Calculated properties

Within PBE0-D3(BJ), the gas-phase reaction P(NHtBu)3 → P(NH2)(NHtBu)2 + Me2C=CH2 is found to have an imaginary frequency of the transition state (absolute value) of 1055 cm⁻¹, a d_TS(C-H), breaking bond of 1.713 Å, a d_TS(N-C), breaking bond of 1.565 Å and a d(N-H) of the forming bond in the transition state of 1.141 Å.

the gas-phase reaction Sb(NMe2)3 → SbH(NMe2)2 + MeN=CH2 was studied in PBE0-D3(BJ), where its imaginary frequency of the transition state (absolute value) equals 188 cm⁻¹, its d_TS(C-H), breaking bond equals 1.269 Å, its d_TS(Sb-N), breaking bond equals 2.726 Å and its d(Sb-H) of the forming bond in the transition state equals 2.058 Å.

the gas-phase reaction Ta(OEt)5 + H2O → Ta(OH)(OEt)4 + EtOH was studied in PBE0-D3(BJ), where its imaginary frequency of the transition state (absolute value) equals 825 cm⁻¹, its d_TS(O-H), breaking bond equals 1.198 Å, its d_TS(Ta-O), breaking bond equals 2.174 Å, its d(O-H) of the forming bond in the transition state equals 1.215 Å and its d(Ta-O) of the forming bond in the transition state equals 2.213 Å.

Within PBE0-D3(BJ), the gas-phase reaction InCl2(NEt2) → InHCl2 + EtN=CHMe is found to have an imaginary frequency of the transition state (absolute value) of 892 cm⁻¹, a d_TS(C-H), breaking bond of 1.609 Å, a d_TS(In-N), breaking bond of 2.178 Å and a d(In-H) of the forming bond in the transition state of 1.907 Å.

the gas-phase reaction AlMe2(nBu) → AlHMe2 + C4H8 (C4H8: 1-butene) was studied in PBE0-D3(BJ), where its imaginary frequency of the transition state (absolute value) equals 582 cm⁻¹, its d_TS(C-H), breaking bond equals 1.781 Å, its d_TS(Al-C), breaking bond equals 2.136 Å and its d(Al-H) of the forming bond in the transition state equals 1.665 Å.

Within PBE0-D3(BJ), the gas-phase reaction SiH2(NHtBu)2 + H2O → SiH(NHtBu)2(OH) + H2 is found to have an imaginary frequency of the transition state (absolute value) of 1074 cm⁻¹, a d_TS(O-H), breaking bond of 1.133 Å, a d_TS(Si-H), breaking bond of 1.774 Å, a forming H-H bond length in the transition state of 1.140 Å and a d(Si-O) of the forming bond in the transition state of 1.880 Å.

the gas-phase reaction Al(N(CH3)2)2(EtCp) → AlH(N(CH3)2)(EtCp) + CH3NCH2 was studied in PBE0-D3(BJ), where its imaginary frequency of the transition state (magnitude) equals 467 cm⁻¹, its d_TS(C-H), breaking bond equals 1.853 Å, its d_TS(Al-N), breaking bond equals 1.989 Å and its Al–H distance in the transition state, forming bond equals 1.704 Å.

the gas-phase reaction Hf(OEt)4 → HfH(OEt)3 + MeCHO was studied in ωB97M-V, where its imaginary frequency of the transition state (absolute value) equals 108 cm⁻¹, its d_TS(C-H), breaking bond equals 2.109 Å, its d_TS(Hf-O), breaking bond equals 2.376 Å and its d(Hf-H) of the forming bond in the transition state equals 1.907 Å.

Within ωB97M-V, the gas-phase reaction W(NtBu)2(OtBu)2 → W(NtBu)2(OH)(OtBu) + Me2C=CH2 is found to have an imaginary frequency of the transition state (absolute value) of 915 cm⁻¹, a d_TS(C-H), breaking bond of 1.197 Å, a d_TS(O-C), breaking bond of 2.529 Å and a d(O-H) of the forming bond in the transition state of 1.569 Å.

the gas-phase reaction GaCl2(OiPr) → GaCl2(OH) + propene was studied in PBE0-D3(BJ), where its imaginary frequency of the transition state (absolute value) equals 1512 cm⁻¹, its d_TS(C-H), breaking bond equals 1.295 Å, its d_TS(O-C), breaking bond equals 2.066 Å and its d(O-H) of the forming bond in the transition state equals 1.350 Å.

Within PBE0-D3(BJ), the gas-phase reaction ZrBr4 + HF → ZrFBr3 + HBr is found to have an imaginary frequency of the transition state (absolute value) of 495 cm⁻¹, a d_TS(F-H), breaking bond of 1.244 Å, a d_TS(Zr-Br), breaking bond of 2.855 Å, a d(Br-H) of the forming bond in the transition state of 1.611 Å and a d(Zr-F) of the forming bond in the transition state of 2.068 Å.

the gas-phase reaction SbH2(iBu) → SbH3 + Me2C=CH2 was studied in PBE0-D3(BJ), where its imaginary frequency of the transition state (absolute value) equals 940 cm⁻¹, its d_TS(C-H), breaking bond equals 1.353 Å, its d_TS(Sb-C), breaking bond equals 2.845 Å and its d(Sb-H) of the forming bond in the transition state equals 1.940 Å.